Calculated properties

## an O vacancy in amorphous In-Mg oxide (In:Mg = 5:1), mean over sites, Fermi level at the conduction band minimum, against ½O2
hybrid DFT (HSE06) results
remark: a learned potential made the glass; not checked against measurements; some of its traps are shallow in r2SCAN, and may ionise in a larger cell
defect formation energy, q = 0: 3.29 eV

## In-Zn-O in the amorphous phase (In:Zn at. ratio 1:5), O atom (bonded to 2 In and 2 Zn; 3.66 Å from the defect) at an O vacancy (charge +2; the missing O was bonded to 1 In and 3 Zn; nearest metals Zn at 2.2 Å, In at 2.3 Å, Zn at 2.3 Å, Zn at 2.5 Å and Zn at 3.3 Å)
LAK on r2SCAN geometries results
remark: such values missed their lab check; a learned potential made the glass
C_Q (e²qQ/h) of ¹⁷O: 2.71 MHz

## a shorted capacitor of polar (Pca21) ZrO2 (001) between Ti-ended TiN(111) electrodes, 8 cation planes thick, rock-salt TiN strained to fit the film, abrupt single-domain model, polarization counted from cubic fluorite, with 1 O added for each outermost cation at its top interface, polarized toward the top interface
RPBE on r2SCAN+rVV10 geometries results
remark: the same calculation in HSE06 missed its lab check
n-type Schottky barrier with polarisation pointing away from the interface: 0.83 eV
electron Schottky barrier height with polarization pointing toward the interface: 1.05 eV
hole barrier height for polarization directed away from the interface: 3.16 eV
p-type Schottky barrier with polarisation pointing towards the interface: 2.95 eV

## adsorbate-free Ta(110), C atom (bonded to H, N and C, and to Ta of the surface; C-N 1.40 Å, C-C 1.43 Å, C-surface Ta 2.27 Å) of intact adsorbed pyridine, adsorbed at a surface density of 0.81 × 10¹⁴ per cm²
PBEsol ΔSCF on r2SCAN+rVV10 geometries results
remark: its lab check passed, but had no case like this
C 1s BE (vs. E_F, one-point calibration to experiment): 285.27 eV

## hydrogen interstitial defect in a-In-Al-O, In/Al = 2/1
hybrid DFT (HSE06) results
remark: a learned potential made the glass; not checked against measurements; the RPA puts such levels lower in energy
SD over sites of the (+1/-1) CTL (hydridic H only at q = -1): 0.17 eV

## second transition state in the aqueous oxidation of the Si-H bond of Si(OSiH3)2(SiH3)-H (a cluster model of silicon's native oxide) by H2O2 with HF, 3 further explicit waters, etchant at 1 mol/L, its parts already together, multistep oxidation; at this point: H-O forms, Si-H breaks, O-O breaks and H transfer
ωB97M-V/SMD//B3LYP-D4 results
WBI of the Si–H bond to the leaving group: 0.55
IAO charge on the central Si atom: 1.29 e
charge of the departing H atom in the intrinsic atomic orbital basis: -0.18 e

## Cl-terminated Si0.5Ge0.5(100)-(2×1) (one Cl per dimer atom), one impact of a neutral 25 eV Xe atom, normal incidence at 0 K, aimed 0.1 Å off the highest Si, the path missing an Cl 1.9 Å above the top by 0.64 Å and a top-level Si by 0.10 Å
r2SCAN+rVV10 on r2SCAN geometries results
remark: not checked against measurements; one trajectory, not a mean
total-energy difference, final state (relaxed slab, departed species at rest) minus initial state (undisturbed slab, free projectile): 5.72 eV

## the reaction Hf(CH3)(NH2)Cp2* → Hf(NH2)Cp2* + CH3* on Hf/N-terminated HfN(100)
r2SCAN+rVV10//rev-vdW-DF2 results
remark: the same calculation in rev-vdW-DF2 missed its lab check
E_TS − E_IS, with the adsorbed reactant as initial state: 0.59 eV

## W_Hf–V_S complex in free-standing monolayer 1T-HfS2
hybrid DFT (HSE06) results
remark: depends on the cell's size; not checked against measurements
formation energy when neutral (from bcc W, hcp Hf and α-S): 7.49 eV

## indium(III) phosphide, P-Si pair (P_In–Si_In), charge +2, spin 1/2, about Cs symmetry, nucleus: In with 4 P at 2.55 to 2.62 Å, 6.15 Å from the atom with the most spin
r2SCAN on HSE06 geometries results
remark: the isotropic part lacks core polarization; in a test radical the isotropic part was over 25% off the all-electron value
indium-115 isotropic HFC constant: 115 MHz
¹¹⁵In dipolar hyperfine coupling T (A∥ = A_iso + 2T): 8.99 MHz

## substitutional Sn on the Ni site of the Σ9(221)[1-10] symmetric tilt grain boundary in CsCl-type NiAl, solute coverage of 1.35 nm⁻²
RPBE results
remark: not checked against measurements; a lower structure may exist
segregation energy from the same sort of site in bulk NiAl (negative if bound) at the most stable site: -1.70 eV

## amorphous In-Ga oxide (In:Ga = 2:1), 24 Ga atoms, defect-free, quenched sample 5
LAK on r2SCAN geometries results
remark: such values missed their lab check; a learned potential made the glass
mean absolute ⁷¹Ga quadrupolar coupling constant C_Q over all sites: 18.2 MHz
site-averaged magnitude of the ⁷¹Ga NMR quadrupolar coupling C_Q (10 sites with 4 O in the first coordination shell): 20.2 MHz
site-averaged magnitude of the ⁷¹Ga NMR quadrupolar coupling C_Q (13 sites with 5 O in the first coordination shell): 17.1 MHz

## reaction Si3H8* → SiH3SiH2* + SiH3* on Si-terminated tetragonal MoSi2(112) precovered with 4.0 N(CH3)2 per nm², supercell area of 1.24 nm²
RPBE//rev-vdW-DF2 results
remark: not checked against measurements; an adsorbed state may be short-lived
reaction energy E_rxn, non-interacting separate adsorbates: 0.76 eV

## free-molecule process YCl3(thf) + e⁻ → YCl2(thf)⁺ + Cl⁻ + e⁻, thf: tetrahydrofuran
PBE0-D3(BJ)//ωB97X-D3(BJ) results
remark: not checked against measurements
thermochemical threshold at 0 K: 7.33 eV

## amorphous Ga2O3 (a-Ga2O3), Ga atom (neighbours O at 1.89, 1.93, 1.96 and 2.01 Å; H at 1.66 Å; nearest metal Ga at 2.68 Å; 1.66 Å from the defect) at interstitial H (charge -1; as H on metal; nearest metals Ga at 1.7 Å, Ga at 1.9 Å, Ga at 2.8 Å, Ga at 3.2 Å and Ga at 3.3 Å)
r2SCAN ΔSCF results
remark: not checked against measurements; a learned potential made the glass; usually not the lowest form at this charge; without the cell's charged background, about 0.2 eV higher per unit of positive charge
Ga 2p core-level binding energy shift relative to the Ga average in the defect-free film: -0.47 eV

## reaction Si2H6* + Cl* → SiH3SiH2* + HCl* on the Si/Ti-terminated Ti5Si3(0001) surface
rev-vdW-DF2 results
remark: this method missed its lab check; the program warned about an electronic state; a much lower path may exist
E_a relative to separately adsorbed reactants: 3.21 eV

## surface-hydroxylated α-Al2O3(0001) with bridge-bonded OH at an areal density of 15.3 nm⁻², band of the antisymmetric Hf-O stretch of O bonded to two Al and Hf (mixed with the skeletal bend at Al bonded to six O; the higher in wavenumber of 2 such; one mode per cell) at the reacting site after the step O-H* + (O)2HfCl2* → (O)3HfCl* + HCl (earlier: HfCl4 binds at O-H and loses Cl as HCl, then the grafted group loses Cl as HCl to another O-H), 1.4 nm² surface cell
rev-vdW-DF2 results
remark: such values missed their lab check in r2SCAN+rVV10; the product may have lower forms; less sure, as it couples to atoms that were held
vibrational frequency in the harmonic approximation: 775 cm-1

## InGaZnO4 [P2/m], N on O's site next to Si on Ga's site, with its cations ordered, on the O site with 2 Ga + 2 Zn neighbours at a mean 2.03 Å, net spin 1 μB at charge +3 and 0 μB at charge +2
DD-r2SCAN results
remark: the pair isn't bound at some charges; such values missed their lab check
vertical luminescence energy for conduction-band electron capture, initial defect charge +3: 0.99 eV
Franck-Condon photoionization energy for hole release from charge +3: 3.10 eV

## amorphous SiO2 (OSiMe3: 2.1 nm⁻², OH: 2.1 nm⁻²), N atom (in C5H9N2, which has no bond to the surface; bonded to 3 C; one of 2 alike) of reacted 1,3-dimethylimidazol-2-ylidene (turned into C5H9N2 (with H from the slab, with no bond to the surface)), adsorbed at a surface density of 0.69 × 10¹⁴ per cm²
r2SCAN+rVV10 results
remark: one small patch, and a learned potential made the glass; the surface is metastable, as it has a lower form; other products may be lower
minimum N–C bond length: 1.33 angstrom
length of the longest nitrogen–carbon bond: 1.46 angstrom
height h above the top non-H atom of the adsorbate-free slab: -1.8 angstrom

## otherwise H-covered Ge(001)-2×1, band of the antisymmetric Ge-H stretch of GeH3 bonded to Ge (4 modes per cell) at the reacting site after the step Ge2H6(g) → GeH3* + GeH3* (at the two atoms of one dimer (bare Ge and bare Ge)), 2.6 nm² cell
r2SCAN+rVV10 results
remark: the product may have lower forms
intensity-weighted ⟨ν̃_harm⟩: 2140 cm-1
anharmonic frequency (Morse estimate): 2062 cm-1
harmonic wavenumber after deuteration (H → D): 1526 cm-1

## gallium(III) nitride, Mn-Zn pair (Mn_Ga–Zn_Ga), charge 0, spin 3/2, about Cs symmetry, nucleus: Ga with 4 N at 1.94 to 1.98 Å, 3.18 Å from the atom with the most spin, mean of 2 alike
hybrid DFT (HSE06) results
e²qQ/h for ⁶⁹Ga: 8.04 MHz
asymmetry parameter of the electric-field-gradient (EFG) tensor: 0.25
N↑ − N↓ in the atom's Voronoi cell: 0.005 electrons
local s-channel spin population (PAW-sphere projection): 0.002 electrons
p contribution to the site's PAW-sphere spin magnetisation: 0.003 electrons

## the reaction Ti(N(CH3)2)3(NH2)(Cp)* → Ti(N(CH3)2)3(Cp)* + NH2* on N/Ti-terminated TiN(100)
rev-vdW-DF2 results
remark: this method puts whole depositions too far uphill
reaction energy E_rxn, non-interacting separate adsorbates: 0.22 eV

## SnO2:P (P42/mnm, 2.08% of Sn sites, [P] = 5.7×10²⁰ cm⁻³), neutral dopants on a regular lattice, r2SCAN cell of the dopant-free crystal, SOC off
LAK on r2SCAN geometries results
remark: not checked against measurements
host-core-aligned shift of the valence band maximum (VBM) with doping: 0.048 eV
retained spectral weight at the valence band maximum (VBM): 91 %
P-projected weight of the valence-band edge: 0.0 %
doping-induced conduction band edge shift (aligned at the host cores): -0.132 eV
retained spectral weight at the conduction band minimum (CBM): 97 %
P character of the CBM: 1.6 %

## rutile stannic oxide [P42/mnm], Pd replacing Sn (Pd_Sn), charge -1, spin 1/2, about C2h symmetry, nucleus: Sn with 6 O at 2.05 to 2.09 Å, 3.68 Å from the atom with the most spin, mean of 2 alike
PBEsol on HSE06 geometries results
N↑ − N↓ in the atom's Voronoi cell: 0.002 electrons

## fluorinated hexagonal (wurtzite) ZnO(10-10) with a surface F density of 11.9 nm⁻², surface Zn atom (bonded to 3 F and O, and to Cl of the adsorbate; 1.3 Å below the adsorbate-free surface's top heavy atom) beside reacted AlMe2Cl (split into C2H6Al (on F, O and Zn) and Cl (on Zn)), adsorbed at a surface density of 0.75 × 10¹⁴ per cm²
HSE06 ΔSCF on r2SCAN+rVV10 geometries results
remark: its lab check passed, but had no case like this; the surface is metastable, as it has a lower form; its calibration, in a metal, may not carry over; other products may be lower
Zn 2p3/2 binding energy (referenced to the vacuum level of the adsorbate-free surface, calibrated to one measured line): 1028.68 eV

## MnCl2(10-14), reaction Mn(N2H4)* + N2H4(g) → Mn(N2H4)2* at a top Mn atom (originally bonded to 5 Cl), 1.58 nm² supercell
ωB97M-V//r2SCAN+rVV10 results
remark: not checked against measurements
energy change on ligand uptake: -1.51 eV

## Si-substituted Hf site in an a-HfO2 layer stack contacted by TiN(001) electrodes, distance 3.1 Å to the electrode's outer plane (interface 1), inside amorphous HfO2, coordinated by 1 N + 5 O, areal density 8.6×10¹³ cm⁻²
hybrid DFT (HSE06) results
remark: one site in one model; the defect moves or rebonds away from this site; includes a wider rearrangement of the stack; a hybrid's energy for a metal is a doubtful reference; not checked against measurements
formation energy with the Fermi level aligned to that of the electrode, using Si and hcp Hf as reference states: 2.95 eV

## zinc blende Al0.75Sc0.25N with Mg on 2.08% of the cation sites and Si on 2.08% of the cation sites, stress-free, one quasi-random Al34Sc12SiMgN48 cell
DFT (r2SCAN) results
remark: not checked against measurements
cell length a: 4.498 angstrom

## rutile GeO2 (P42/mnm) with Ce on 6.25% of the Ge sites (2.2×10²¹ cm⁻³), periodic array of neutral dopants, at the undoped r2SCAN lattice, site symmetry mmm, no spin-orbit coupling
DFT (r2SCAN) results
remark: not checked against measurements; another form is close in energy, and other methods may prefer it
impurity scattering potential for electrons (rms matrix element times cell volume) at q = 0.90 Å⁻¹ and 1.89 eV from the conduction band edge: 3 eV Å³

## vapor-phase ligand metathesis of InCl3 with SiH2I2 giving InCl2I and SiH2ClI
CCSD(T)//ωB97X-D3(BJ) results
remark: not checked against measurements
ΔH_rxn at 298 K: -44.5 kJ mol⁻¹

## aqueous conversion of [Cr(NH3)(H2O)5]²⁺ (octahedral, quintet) to [Cr(NH3)(H2O)4]²⁺ (square pyramidal, quintet), atom balance closed with H2O(liq)
PBE0-D3(BJ)/SMD//B3LYP-D4 with no outer waters results
remark: not checked against measurements
standard Gibbs energy difference (products − reactants) at 25 °C: -1.1 kJ mol⁻¹

## monoclinic hafnia, Lu-Ti pair (Lu_Hf–Ti_Hf), charge +2, spin 3/2, about C1 symmetry, nucleus: O with 1 Ti at 1.83 Å, 1 Lu at 2.27 Å and 1 Hf at 2.32 Å, 2.55 Å from the atom with the most spin
r2SCAN on HSE06 geometries results
remark: in a test radical the isotropic part was over 25% off the all-electron value
¹⁷O isotropic hyperfine coupling constant: -14.5 MHz
A_dip(¹⁷O) (A∥ = A_iso + 2A_dip): 6.60 MHz